Calculated properties

Task: estimate the r²SCAN+rVV10 result for BaCu2 (space group Fd-3m) (on the lattice of BaPd2).
Answer: density of states N(E) averaged over approximately EF ± 0.2 eV 0.337 states/eV per atom